Calculated properties

PET-OMat-S (machine-learned potential) predicts that PbCdSeTe in R3m (-0.8% uniaxial strain along [0001]) has an atomic volume of 29.2 Å³/atom.
DFT (PBEsol) predicts that Cs2Pt3S2Se2 in Fmm2 (+2% biaxial strain parallel to (001), zero out-of-plane strain) (remark: doubtful) has a conduction-band effective mass of 1.01 m₀.
r2SCAN meta-GGA gives CsTlCl3 (cesium thallium trichloride) in Fm-3m (uniaxial strain ε = +1% along [111]) (remark: doubtful) a conduction-band effective mass of 0.30 m₀.
PET-OMAD-S (machine-learned potential) predicts that AuSb4 in C2/c (remark: without LO-TO splitting) has a highest-frequency Γ mode without LO–TO splitting of 141 cm⁻¹.
DFT (PBEsol) predicts that C54 titanium digermanide (uniaxial strain ε = +1.5% along [010]) has a density of states within about 0.2 eV of the Fermi energy of 0.362 states/eV per atom, an E_strained − E_unstrained of 2.597 meV atom⁻¹ and a uniaxial normal stress (compression negative) of 3.643 GPa.
rVV10 predicts that Hf3C2 in P63/mmc (under an applied pressure of 6 GPa) has a density of states within about 0.2 eV of the Fermi energy of 0.261 states/eV per atom.
PET-OMat-S (machine-learned potential) predicts that ordered Sn0.25Si0.75C in P3m1 has a bulk modulus K of 175 GPa.
r2SCAN meta-GGA predicts that L12 TiPt3 in Pm-3m has an average electron speed at the Fermi level of 2.971 10⁵ m/s.
PBE+U predicts that Ag4FeSbO6 in C2/c has a cell parameter a of 12.82 Å, a lattice parameter b of 10.35 Å, a c lattice constant of 5.434 Å and a conventional unit-cell parameter β of 100.3 degrees.
r2SCAN meta-GGA gives 4H-ZnS in P63mc an E_form of -0.98 eV atom⁻¹. Experimentally, ZnS (zinc blende, F-43m) has a formation enthalpy of -203 kJ/mol (298 K).
EAM (force field) predicts that B2 nickel monoaluminide in Pm-3m (+1.6% biaxial strain parallel to (111), zero out-of-plane strain) has a lowest q = 0 optical phonon frequency ν_opt (minus sign if imaginary) of 301.5 cm⁻¹.
AM05 gives MnCo3Ni in R3m (under an applied pressure of 4 GPa) a net spin moment of 0.75 μB per atom.